Simulation summary

According to B2GP-PLYP-D3(BJ)//ωB97X-D3(BJ), the gas-phase dissociation Sb(iPr)Cl2 → SbCl2 + iPr (remark: not checked against measurements) has a bond dissociation energy at 0 K of 2.28 eV.